* otherwise H-covered GaN(0001), strained by +1.5% in its plane, reaction CH3* + H* → CH4(g) (recombinative desorption) at two neighbouring top atoms (Ga-CH3 and Ga-H), H on three top atoms in four, 1.08 nm² cell: transition-state theory on RPBE//r2SCAN+rVV10 (remark: r2SCAN+rVV10 missed its lab check on barriers) log10[k(700 °C)/s⁻¹] 0.9, log10[k(900 °C)/s⁻¹] 3.0, log10[k(1100 °C)/s⁻¹] 4.4
* gaseous PbMe4, name: tetramethyllead: ωB97X-D3(BJ) centre-to-ligand Pb–C distance 2.208 Å, minimum C-Pb-C angle 109 °, largest C–Pb–C bond angle 110 °
* SiMe3(NMe2) adsorbed on β-Si3N4(0001) with 6.0 OH and 6.0 NH per nm², coverage 0.67 per nm², intact: HSE06-D3//r2SCAN+rVV10 (remark: not checked against measurements; the surface is metastable, as it has a lower form) E_slab+ads − E_slab − E_ads,free -0.99 eV
* amorphous mixed oxide of indium, gallium and zinc in the atomic proportions 2:1:2, Ga atom (bonded to 5 O; 2.94 Å from the defect) at interstitial H (charge -1; as a hydroxyl; nearest metals Ga at 2.4 Å, Zn at 2.4 Å, Zn at 2.6 Å, Zn at 2.7 Å and Zn at 2.9 Å): r2SCAN (remark: not checked against measurements; a learned potential made the glass; metals trap two of the electrons, and in HSE06 such forms are almost never as stable as charge +1; includes a lasting rearrangement of the glass; without the cell's charged background, about 0.2 eV higher per unit of positive charge; with the core hole its sign may differ) initial-state gallium 1s core-electron binding energy minus its mean value in the film without defects 0.14 eV, initial-state ΔBE(Ga 1s) vs. the same atom without the defect 0.16 eV
* c-boron nitride, F(N) defect: HSE06 dNN(F–B) at q = +2 1.76 Å, F off-site displacement, q = +2 0.04 Å, dNN(F–B) at q = +1 1.63 Å, F off-site displacement, q = +1 0.19 Å, dNN(F–B) at q = 0 1.53 Å, F off-site displacement, q = 0 0.30 Å
* beta-silicon carbide, Cd(C) defect: HSE06 (remark: a lower state may be missing) ε(3+/2+) − Ev 1.05 eV, Ec − ε(3+/2+) 1.17 eV, ε(2+/+) − Ev 1.31 eV, Ec − ε(2+/+) 0.91 eV, ε(+/0) − Ev 2.08 eV, Ec − ε(+/0) 0.15 eV
* Cl-Si(100)(2×1) with one Si-Cl bond on each dimer atom, one impact of a neutral 35 eV Ar atom, incident along the normal, aimed at a point 0.1 Å from the highest atom, which is Cl, on a line that passes 0.10 Å from Cl 1.9 Å above the top and 0.67 Å from Si at the top, slab at 0 K, at the moment of the greatest force on the projectile: r2SCAN (remark: not checked against measurements; one trajectory, not a mean) potential energy with respect to the substrate at rest and the projectile at infinite separation 18.80 eV
* tungstenite (tungsten disulfide) in P6₃/mmc, Hᵢ defect, 2H polytype, at the measured lattice, charge +1, D3h symmetry, local vibrational mode: the 2nd highest of 3: HSE06 harmonic wavenumber ν̃ 714 1/cm
* dissociation of adsorbed CH₂C(C)NH₂ into adsorbed CHC(C)NH₂ and H on Co(0001): rev-vdW-DF2 C–H distance in the transition state, breaking bond 1.65 Å, ν‡ (magnitude of the imaginary frequency, fixed slab) 825 1/cm, q_ads(TS), net Bader charge -0.78 e, zero-point energy contribution to the forward activation barrier -0.14 eV
* Pca2_1 HfO₂ (001) slab in vacuum (2 cation layers), polar axis c, with 2 H2O taken up on each face and 1 × (H⁺ taken off on the positive face and H⁺ added on the negative face) per 26 Å² cell: r2SCAN+rVV10 (remark: not checked against measurements) interlayer spacing between cation layers 1 and 2 (numbered from the positively polarized surface) 2.500 Å
* SiO₂ (silica) in P3₁21, α-quartz structure, in biaxial tension in (11-20), equal strains in the plane, free along its normal: r2SCAN min. phonon freq. (14% biaxial strain, small-supercell q-points, excl. Γ acoustic modes, imaginary if < 0) 2.21 THz, min. phonon freq. (22% biaxial strain, small-supercell q-points, excl. Γ acoustic modes, imaginary if < 0) 2.88 THz, min. phonon freq. (24% biaxial strain, small-supercell q-points, excl. Γ acoustic modes, imaginary if < 0) 2.97 THz
* F₂ adsorbed on the Mo(110)(2×1)-O surface with O in threefold hollows at 1/2 ML, coverage 0.89 per nm², reacted: split into 2 × F (on Mo), 1 F-F bond opened: r2SCAN+rVV10 QTAIM net charge on the adsorbate's original atoms -1.42 e, work function change upon adsorption 0.30 eV
* aqueous-phase Si–Si bond scission by water (aided by HF) in the Si(SiH₃)(OH)₂-SiH₃ cluster model of Si, 3 further explicit waters, etchant at 1 mol/L, direct path with no adduct: DLPNO-CCSD(T)/CBS//B3LYP-D4 plus ωB97M-V/SMD solvation (remark: this method missed its lab check) ΔG(separated reactants → reactant complex) at 25 °C 30.9 kJ mol⁻¹, ΔG‡ relative to separated reactants at 25 °C (TS1: Si–O forming, Si–Si breaking, H transfer) 112.9 kJ mol⁻¹, Gibbs free energy of the intermediate (bond cleaved, new group on the central atom) relative to the separated reactants at 25 °C 109.5 kJ mol⁻¹, Gibbs free energy of TS2 (2 H transfers) relative to the separated reactants at 25 °C 110.6 kJ mol⁻¹, ΔG(separated reactants → product complex) at 25 °C -79.8 kJ mol⁻¹
* Ta at the fcc Cu Σ9 (221)[11̄0] symmetric tilt GB, one solute atom per 0.77 nm²: PBEsol (remark: only its sign in r2SCAN was checked against measurements) ΔW_sep per solute atom (Rice-Wang), as-cleaved solute site, negative for embrittlement 0.84 eV
* Rh self-diffusion along the Σ7 (321)[-111] symmetric tilt grain boundary in fcc Rh: PBEsol (remark: the same calculation in r2SCAN missed its lab check) [1̄11] diffusion activation energy, migration plus any defect formation 1.72 eV, [14̄5] diffusion activation energy, migration plus any defect formation 2.06 eV, activation energy in the easiest direction minus the bulk value -2.36 eV
* Y-substituted Zn₀.₆₇Mg₀.₃₃O in the zinc blende structure, 8.33% of cation sites, charge-balanced by empty cation sites (4.17% of cation sites), stress-free, one quasi-random Zn26Mg16Y4O48 cell: LDA (remark: not checked against measurements) relative energy (wurtzite phase = 0) 25.3 meV per formula unit
* the gas-phase reaction Co(tmeda)Cl2 → Co(tmeda)Cl + Cl, tmeda: tetramethylethylenediamine: optB88-vdW//PBE0-D3(BJ) (remark: not checked against measurements) ΔHr(T = 298 K) 378.6 kJ mol⁻¹
* N dangling bond (backed by three Ga) near the interface of Al₂SiO₅ on GaN(0001), 1.1 Å into the GaN from interface 2, the N face, (000-1), of GaN against Al2SiO5, total charge +1, reaction: among the atoms of N-H + H on an anion, a step that breaks N-H, Al-O, O-H, O-Al, Al-O and Al-O and forms N-H, Al-O, O-Al, Al-O, O-Al and O-H: r2SCAN (remark: one path at one site in one model; a more direct path may be much lower; an end point may not be fully relaxed; more than one step, with one saddle converged; not checked against measurements) transition state (TS) energy with the zero set at the non-interacting neutral dangling bond, gas-phase H₂ and GaN valence-band-edge hole -2.19 eV
* splitting of adsorbed IrF into iridium and fluorine adatoms on the (211) face of iridium already covered with 11.0 oxygen atoms per square nanometer, 1.09 nm² cell: optB88-vdW//rev-vdW-DF2 (remark: the same calculation in rev-vdW-DF2 missed its lab check on clean surfaces' barriers; the barrier may be too high, as the path starts above the reactants' lowest state; the layer rearranges into a higher form than its reference, and a lower one may exist; the search may have missed a lower arrangement of the layer) transition-state destabilisation relative to the clean surface, both energies referenced to the gas (positive = less stable) 1.47 eV
* hydroxylated β-Ga₂O₃(010) (starting terminal/bridging OH = 5.8/5.8 nm⁻²) with Br substituting for OH at a coverage of 5.8 Br nm⁻², 1.37 nm² cell: r2SCAN+rVV10 mean Bader charge before modification of surface Ga bonded to 1 Br of the added atoms 1.97 e, final-state mean Bader charge of surface gallium bonded to 1 added Br 1.85 e, average backbond length to O before the modification for surface Ga bound to 1 of the added Br (intact backbonds only) 1.898 Å, mean d(Ga–O) of intact back bonds, post-modification, surface Ga with 1 added Br 1.888 Å
* reaction Al(CH3)3* → Al(CH3)2* + CH3* on Al/Ni-terminated NiAl(110) precovered with 3.7 (Cp) per nm², 1.64 nm² cell: r2SCAN+rVV10//rev-vdW-DF2 (remark: the same calculation in rev-vdW-DF2 missed its lab check on clean surfaces' barriers; the barrier may be too high, as the path starts above the reactants' lowest state; the saddle has no imaginary mode on a rigid slab; the saddle is mainly another motion than the bond's breaking) TS energy vs. gas-phase reactant 0.57 eV
* diffusion of the Si vacancy along the (101) twin boundary in MnP-type NiSi: PBEsol (remark: not checked against measurements) segregation energy relative to the same defect in bulk NiSi (negative = favourable) 0.11 eV
* amorphous InGaZnO₄ quenched at 270 K/ps, O atom (of a hydroxyl; neighbours Ga at 1.96 Å (which has 5 O), Ga at 1.99 Å (5 O); H at 0.982 Å; 0.98 Å from the defect) at interstitial H (charge -1; as a hydroxyl; nearest metals Ga at 2.6 Å, Zn at 2.6 Å, Ga at 2.7 Å, Zn at 2.7 Å and In at 3.0 Å): r2SCAN (remark: not checked against measurements; a learned potential made the glass; it may ionize in a larger cell; metals trap two of the electrons, and in HSE06 such forms are almost never as stable as charge +1; includes a lasting rearrangement of the glass; without the cell's charged background, about 0.2 eV higher per unit of positive charge; with the core hole its sign may differ) initial-state oxygen 1s core-electron binding energy minus its mean value in the film without defects 0.40 eV, initial-state ΔBE(O 1s) vs. the same atom without the defect 0.44 eV
* amorphous mixed oxide of indium, gallium and zinc in the atomic proportions 3:1:2, O atom (bonded to 3 In; 2.78 Å from the defect) at an O vacancy (charge 0; the missing O was bonded to 2 In and 1 Ga; nearest metals In at 1.7 Å, In at 1.9 Å, Ga at 2.3 Å, In at 3.3 Å and In at 3.7 Å): HSE06 on r2SCAN geometries (remark: such values missed their lab check; a learned potential made the glass; it may ionize in a larger cell) C_Q(¹⁷O) 5.05 MHz
* a-Si₂N₂O slab carrying 1.7 NH₂, 3.4 OH and 3.4 NH per nm² of surface, etch step (*NH)2(*O)Si(OH) + HF(g) → (*NH)2SiF(OH) + *OH (HF breaking the Si-O back bond, with a neighbouring group of the surface as the proton's relay), at the Si that starts bonded to O at 1.62, O at 1.66, N at 1.70 and N at 1.73 Å, whose 1.66 Å bond breaks, 1.18 nm² cell: rev-vdW-DF2//r2SCAN+rVV10 (remark: r2SCAN+rVV10 missed its lab check on barriers; a higher saddle may lie on the way; its edge-sharing tetrahedra may be unusually reactive; one patch of a glass that a learned potential made; one site of one small amorphous model; the saddle covers only a later part of the step; the surface is metastable, as it has a lower form) activation energy Ea with respect to the adsorbed reactant state 1.97 eV, ΔETS vs. isolated reactants 1.49 eV
* zinc-blende-type Ga₀.₇₅Sc₀.₂₅N alloyed with Lu at a cation fraction of 2.08%, stress-free, one quasi-random Ga35Sc12LuN48 cell: r2SCAN (remark: not checked against measurements) cell length a 4.606 Å
* vapor-phase elimination of atomic F from InFBr₂ to give InBr₂: r2SCAN-D4//ωB97X-D3(BJ) (remark: not checked against measurements) bond dissociation energy (BDE) at 0 K 4.40 eV
* surface reaction CHCHCHC_ads → CHCHC_ads + CH_ads over Ru(0001): rev-vdW-DF2 (remark: this method missed its lab check) activation energy from the adsorbed reactant 0.83 eV
* amorphous GaZnO_x (Ga/Zn = 1/2), O atom (bonded to 1 Ga and 3 Zn at 1.92 to 2.04 Å), defect-free, quenched sample 2: r2SCAN with semicore states (remark: such values missed their lab check; a learned potential made the glass) C_Q(¹⁷O) 2.08 MHz
* gaseous GaH2(NCO): PBE0-D3(BJ) d(Ga-H), centre to ligand 1.537 Å, d(Ga-N), centre to ligand 1.834 Å, IAO charge on the central Ga 0.75 e, Q_Bader of the central Ga 1.38 e
* the gas-phase dissociation AlCl(NEtMe) → Al(NEtMe) + Cl: ωB97M-V//ωB97X-D3(BJ) (remark: not checked against measurements) bond dissociation energy (BDE) at 0 K 3.19 eV
* gas-phase reaction Nb(NtBu)(NEt2)3 + H2 → Nb(NtBu)H(NEt2)2 + HNEt2: transition-state theory on ωB97M(2)//PBE0-D3(BJ) (remark: not checked against measurements) log10 k_eff (s⁻¹) per molecule at 100 Pa co-reactant pressure and 200 °C -9.5, log10 k_eff (s⁻¹) per molecule at 100 Pa co-reactant pressure and 300 °C -7.3, log10 k_eff (s⁻¹) per molecule at 100 Pa co-reactant pressure and 400 °C -5.7